r²SCAN run on In atom inserted into amorphous SiOCN containing 11% H, charge +2, mean over cells' lowest sites (remark: this method missed its lab check; the glass is a bond-switching model; charge or spin leaves the guest in some cells) finished: separation of the indium atom from its closest neighbor = 2.40 Å